Simulation summary

r2SCAN molecular dynamics gives the recoil ejection of GeH from the surface of Si0.5Ge0.5(100)-(2×1), with one H on each dimer atom (kick along the outward normal to the group GeH as a whole, which has 1 Ge-Ge and 2 Ge-Si bonds to the surface and whose Ge lies 1.46 Å below the highest atom, 1.22 nm² cell at 0 K, one trajectory after a recoil of 9.53 eV) a rise of the GeH (at 112.58 fs) of 3.51 Å, a rise of the GeH (at 140.42 fs) of 4.01 Å and a rise of the GeH (at 174.02 fs) of 4.51 Å.